Simulation summary

Crystal; System; Method; Remark; avg. bond length (stretching bonds) [Å]
hydroxylated α-cristobalite SiO2(101) (single silanols, 4.9 OH/nm²); "band of the Hf-O stretch of O bonded to Hf and Zn (mixed with the Zn-O stretch of O bonded to Hf and Zn; Si-O stretch of OH bonded to Si; one mode per cell) at the reacting site after the step Zn-O-H* + HfCl4 → Zn-O-HfCl3* + HCl (earlier: ZnMe2 binds at O-H and loses Me as CH4, then H2O replaces the grafted group's Me with OH, releasing CH4), slab model with a cell area of 1.6 nm²"; rev-vdW-DF2; the product may have lower forms; 1.860